## Co2BaSi2O7 (space group C2/c)
r2SCAN+U results
remark: without LO-TO splitting
top optical phonon: 1022 cm-1

## ordered Sr0.5Ca0.5AgP (space group P-3m1)
DFT-r2SCAN results
isochoric specific heat at 298 K: 0.350 J/(g K)

## VCrMnS4 (space group Cm), evaluated at temperature T = 600 K
DFT-r2SCAN results
lattice thermal conductivity (a): 1.8 W/(m K)
lattice thermal conductivity (b): 2.0 W/(m K)
lattice thermal conductivity (c): 1.6 W/(m K)

## AlGa7Sb8 (space group F-43m)
r2SCAN and r2SCAN+rVV10 results
electronic permittivity: 14.4
ionic permittivity: 1.14
refractive index: 3.80
birefringence: 0.000
reflectance below the gap: 0.340
electronic polarisability: 89.1 Å³ per formula unit